1. Pb₂Sn₃SeTe₄ in C2/m: r2SCAN+rVV10 (remark: doubtful: it includes the strain energy of another functional's geometry) formation enthalpy -0.40 eV/atom
2. Al₃Rh in Cmcm: DFT (PBEsol) bulk elastic modulus 138 GPa
3. VB₂ in R3̄m: PBEsol+DMFT maximum long-time d-shell magnetic moment in the paramagnetic phase 0.041 μB, max. d-shell μ_inst 1.767 μB, quasiparticle mass enhancement 1.179
4. SrBi2ZrO6 in R3, at 4 GPa: evGW@r2SCAN calculated min. direct gap 4.423 eV
5. MgGa2SiN4 in Pmm2: DFT (PBEsol) formation enthalpy -0.84 eV/atom
6. HfSrO₃ in Cmcm: r2SCAN meta-GGA wavenumber of the lowest-lying optical phonon at the Brillouin zone centre (negative if imaginary) -76.85 cm^-1, mean electronic dielectric constant ε∞ 4.081, directionally averaged long-wavelength refractive index 2.020
7. SnRhRuTi in F4̄3m: PET-MAD-S 1.6 (machine-learned potential) (remark: doubtful: the cell is unstable against strain in DFT) shear modulus (VRH average) 44.09 GPa, E_VRH 122.5 GPa, C11 204.9 GPa, C12 174.1 GPa, C44 86.10 GPa, Poisson's ratio (Voigt–Reuss–Hill average) 0.389
8. BiSbSeTe₂ in P2/m: DFT-LDA (remark: without LO-TO splitting) top zone-centre optical mode 168 cm^-1
9. Ra₂SeF₂ in I4/mmm: r2SCAN+SOC mean atomic volume 26.6 Å^3/atom
10. Al₂Mo₅Ru in P4̄m2: HSE06 hybrid DFT mean density of states in a window of roughly ±0.2 eV centred on EF 0.402 states/eV per atom
11. KBrF₂ in P6₃/mmc: PET-MAD-S 1.6 (machine-learned potential) mean atomic volume 24.1 Å^3/atom
12. W₂B in I4/mcm: DFT-LDA formation enthalpy -0.30 eV/atom [expt.: formation enthalpy -87 kJ/mol (single crystal)]
13. SnZr₂S₂Se₄ in P3m1: DFT-LDA (remark: doubtful: the gap is so narrow that the bands may be inverted) hole eff. mass (directional harmonic avg.) 0.259 m_e
14. InBa₂PO₆ in Fm3̄m: LAK (remark: doubtful) hole eff. mass (directional harmonic avg.) 1.363 m_e
15. NbNi in P2₁/m: r2SCAN meta-GGA bulk elastic modulus 203 GPa
16. CuCo₂W in I4/mmm, at the lattice parameters of WRh₂Cu: HSE06 hybrid DFT (remark: doubtful) wavenumber of the lowest-lying optical phonon at the Brillouin zone centre (negative if imaginary) 134.0 cm^-1